DFT results

DFT (PBEsol) predicts that CaGeN₄SiZn (No. 82) (ε_biax = -1% in the (001) plane) has a strain energy per atom of 0.832 meV/atom and a mean in-plane stress σ∥ (positive = tensile) of -1.101 GPa.

SevenNet-0 (machine-learned potential) predicts that CdO₆SnZn₃ (No. 160) (strained +2.25% in shear between [11̄00] and [0001]) has a strain energy per atom of 0.649 meV/atom and a shear stress τ of 0.699 GPa.

rev-vdW-DF2 predicts that Pt₂S₃Se₃Ti (No. 156) (ε_biax = -1.6% in the (0001) plane) has a strain energy per atom of 4.923 meV/atom and a mean in-plane stress σ∥ (positive = tensile) of -2.366 GPa.

PET-OMat-S (machine-learned potential) predicts that CGeHfNb (No. 164) (ε_biax = +2.4% in the (112̄0) plane) has a strain energy per atom of 17.96 meV/atom and a mean in-plane stress σ∥ (positive = tensile) of 7.380 GPa.

BEEF-vdW gives YHf2Al4 (I4/mmm) (-0.8% biaxial strain in the (001) plane) a strain energy per atom of 1.717 meV/atom and a mean in-plane stress σ∥ (positive = tensile) of -1.628 GPa.

DFT (PBEsol) gives O₄PtSn (No. 65) (ε_biax = +0.75% in the (100) plane) a strain energy per atom of 2.178 meV/atom and a mean in-plane stress σ∥ (positive = tensile) of 3.966 GPa.

PET-OMAD-S (machine-learned potential) predicts that CdSn4Se5 (I4/m) (+1.5% biaxial strain in the (001) plane, other dimensions held) has a strain energy per atom of 5.063 meV/atom and a mean in-plane stress σ∥ (positive = tensile) of 2.039 GPa.

PET-OMat-S (machine-learned potential) gives AlAs₄Ga₂In (No. 6) (ε_[100] = +0.75%, uniaxial) a strain energy per atom of 0.367 meV/atom and a σ_uniaxial (tensile > 0) of 0.636 GPa.